First-principles data

r2SCAN with HSE06's shift predicts that a-Si₃₇As₆Te₅₇ (at.%) (remark: a learned potential made the glass; this method failed a lab check: Tauc gap, between like materials) has a computed Tauc gap of 1.13 eV. DFT-HSE06 gives a-Ge₁₈As₂₇S₅₅ (at.%) (remark: a learned potential made the glass) a computed energy gap excluding band tails of 2.67 eV. r2SCAN+rVV10 predicts that a-Se₉₀As₁₀ (remark: a learned potential made the glass) has a density of 4.225 g/cm^3, a Young modulus of 12.4 GPa, a ⟨CN⟩ of 2.10, an average distance between bonded atoms of 2.377 angstrom and a formation energy per atom of 0.0618 eV per atom. r2SCAN with HSE06's shift gives amorphous H50Si18N17B15 at 2.153 g/cm³ (remark: a learned potential made the glass; this method failed a lab check: refractive index) a refractive index at 633 nm of 2.226. a learned potential gives amorphous Al44La36Si20 oxide a density of 4.200 g/cm^3, a number density of 70.61 atoms/nm³ and a ⟨CN_cation⟩ of 5.206. r2SCAN+rVV10 predicts that a-(SiO₂)₀.₈₁(B₂O₃)₀.₁₉ (remark: a learned potential made the glass) has a density of 2.133 g/cm^3, a Young modulus of 51.3 GPa, a ⟨CN_cation⟩ of 3.67, an average distance between bonded atoms of 1.554 angstrom and a formation energy per atom of -2.84 eV per atom. r2SCAN with HSE06's shift predicts that a-Si₉Sb₆₀S₃₁ (at.%) (remark: a learned potential made the glass) has a refractive index at 1550 nm of 4.415. r2SCAN+rVV10 gives amorphous B46N46H8 at 2.595 g/cm³ (remark: a learned potential made the glass) a Young modulus of 295 GPa, a ⟨CN⟩ of 3.32, an average distance between bonded atoms of 1.492 angstrom, a formation energy per atom of -0.871 eV per atom and a P of 2.5 GPa. r2SCAN with HSE06's shift gives a-(ZnO)₀.₇₃₇(WO₃)₀.₂₁₁(In₂O₃)₀.₀₅₃ (remark: a learned potential made the glass) a refractive index at 633 nm of 2.035. DFT-r2SCAN predicts that a-(HfO₂)₀.₅₁₃(Lu₂O₃)₀.₁₉₂(ZrO₂)₀.₂₀₅(Ta₂O₅)₀.₀₉ (remark: a learned potential made the glass) has a dielectric constant κ (static) of 19.0. r2SCAN with HSE06's shift gives a-Si₂₀Sb₄₅Te₃₀Se₅ (at.%) (remark: a learned potential made the glass) a refractive index at 1550 nm of 4.699. r2SCAN with HSE06's shift predicts that a-Si₀.₅La₀.₃₅Zr₀.₁₅O₁.₆₁₄N₀.₁₄ (remark: a learned potential made the glass) has a computed Tauc gap of 4.86 eV and a refractive index at 633 nm of 1.878.